Computed values

crystal & method & remark & reaction enthalpy at 298 K [kJ/mol] \\
\hline
gas-phase reaction WI3 → WI2 + I & CCSD(T)//PBE0-D3(BJ) & not checked against measurements & 293.2 \\